First-principles data

A nanosheet of YLuCl6 (biaxial in-plane strain ε = +0.75%) was studied in PET-OMat-S (machine-learned potential), where its strain energy equals 0.479 meV atom⁻¹ and its average in-plane stress (tensile positive) equals 0.199 N/m.
Within PBE, CaMgRb2F6 [Fm-3m] (+1% uniaxial strain along [001]) is found to have a strain energy of 0.317 meV atom⁻¹ and an applied uniaxial stress (σ > 0 for tension) of 0.865 GPa.
AgCuIn4 [I422] (+3% [001] uniaxial strain, lateral dimensions fixed) was studied in PBEsol (remark: doubtful), where its strain energy equals 4.477 meV atom⁻¹.
TiSnS2Se2 [P3m1] (ε_biax = -2% in the (0001) plane) was studied in MACE-MPA-0+D3(BJ) (machine-learned potential), where its strain energy equals 8.837 meV atom⁻¹ and its average in-plane stress (tensile positive) equals -3.291 GPa.